Computed values

We ran r2SCAN+rVV10 on Mg$_3$NiSb (space group R3m) (remark: the magnetic order is undecided) and found that its maximum local magnetic moment is 0.44 Bohr magnetons and its magnitude of the spin polarisation of the Fermi-level density of states is 10 %.

When TaCoSi2 (space group Pbam) is calculated with DFT (r2SCAN) (remark: the magnetic order is undecided), the maximum local magnetic moment is 0.37 Bohr magnetons, the saturation magnetization is 0.06 T, the magnitude of the spin polarisation of the Fermi-level density of states is 14 % and the min(E$_{non}$-FM) − E$_{FM}$ is 2 meV per magnetic atom.

We ran r2SCAN+U on Cu$_5$FeSc$_2$Ga$_3$AlO$_{13}$ (space group P3m1) and found that its maximum local magnetic moment is 4.01 Bohr magnetons, its saturation magnetization is 0.00 T and its min(E$_{non}$-FM) − E$_{FM}$ is -9 meV per magnetic atom.

We ran DFT (r2SCAN) on KBaNiIrO$_6$ (space group C2/m) (remark: the magnetic order is undecided) and found that its maximum local magnetic moment is 1.70 Bohr magnetons, its saturation magnetization is 0.00 T and its min(E$_{non}$-FM) − E$_{FM}$ is -0.9 meV per magnetic atom.

We ran DFT (r2SCAN) on YCoC (space group P4/mmm) and found that its maximum local magnetic moment is 1.27 Bohr magnetons, its saturation magnetization is 0.00 T, its magnitude of the spin polarisation of the Fermi-level density of states is 0.00 % and its min(E$_{non}$-FM) − E$_{FM}$ is -56 meV per magnetic atom.

When Cu$_2$FeAlRh$_2$O$_7$ (space group R3m) is calculated with r2SCAN+U+rVV10 (remark: the magnetic order is undecided), the maximum local magnetic moment is 3.58 Bohr magnetons and the saturation magnetization is 0.00 T.

We ran r2SCAN+rVV10 on CrVTe4 (space group P-6m2) and found that its maximum local magnetic moment is 2.85 Bohr magnetons, its saturation magnetization is 0.07 T, its magnitude of the spin polarisation of the Fermi-level density of states is 20 % and its min(E$_{non}$-FM) − E$_{FM}$ is -36 meV per magnetic atom.

When Fe$_2$O$_3$ (space group C2/c) is calculated with r2SCAN+U, the maximum local magnetic moment is 3.96 Bohr magnetons, the saturation magnetization is 0.53 T and the min(E$_{non}$-FM) − E$_{FM}$ is -271 meV per magnetic atom. In experiments on Fe2O3 (maghemite), the saturation magnetisation is 0.52 T. In experiments on Fe2O3 (α, R-3c), the ordered moment is 4.9 μB (for Fe).

We ran DFT (r2SCAN) on Ba2CrRuO6 (space group P-3m1) and found that its maximum local magnetic moment is 2.17 Bohr magnetons and its saturation magnetization is 0.00 T.

When NiCoSnS$_4$ (space group P3m1) is calculated with r2SCAN+rVV10, the maximum local magnetic moment is 1.73 Bohr magnetons, the saturation magnetization is 0.00 T, the magnitude of the spin polarisation of the Fermi-level density of states is 0.00 % and the min(E$_{non}$-FM) − E$_{FM}$ is -100 meV per magnetic atom.

When Mn$_2$FeS$_3$ (space group P4/nmm) is calculated with DFT (r2SCAN), the maximum local magnetic moment is 4.25 Bohr magnetons, the saturation magnetization is 0.00 T, the magnitude of the spin polarisation of the Fermi-level density of states is 0.00 % and the min(E$_{non}$-FM) − E$_{FM}$ is -112 meV per magnetic atom.

When Mn$_2$AlGe$_2$ (space group P4/mmm) is calculated with DFT (r2SCAN), the maximum local magnetic moment is 3.40 Bohr magnetons, the saturation magnetization is 0.00 T, the magnitude of the spin polarisation of the Fermi-level density of states is 0.00 % and the min(E$_{non}$-FM) − E$_{FM}$ is -87 meV per magnetic atom.

When TiTaO$_3$ (space group P1) is calculated with r2SCAN+U, the maximum local magnetic moment is 0.60 Bohr magnetons and the saturation magnetization is 0.00 T.

When ScHfSi (space group P4/nbm) is calculated with DFT (r2SCAN) (remark: the magnetic order is undecided), the maximum local magnetic moment is 0.46 Bohr magnetons, the saturation magnetization is 0.16 T, the magnitude of the spin polarisation of the Fermi-level density of states is 2 % and the min(E$_{non}$-FM) − E$_{FM}$ is 0.0 meV per magnetic atom.

We ran DFT (r2SCAN) on ScV$_6$O$_8$ (space group I$\bar{4}$2m) and found that its maximum local magnetic moment is 1.97 Bohr magnetons, its saturation magnetization is 0.00 T, its magnitude of the spin polarisation of the Fermi-level density of states is 0.00 % and its min(E$_{non}$-FM) − E$_{FM}$ is -301 meV per magnetic atom.

We ran DFT (r2SCAN) on MnGaSi (space group Cmmm) and found that its maximum local magnetic moment is 2.59 Bohr magnetons, its saturation magnetization is 0.00 T, its magnitude of the spin polarisation of the Fermi-level density of states is 0.00 % and its min(E$_{non}$-FM) − E$_{FM}$ is -40 meV per magnetic atom.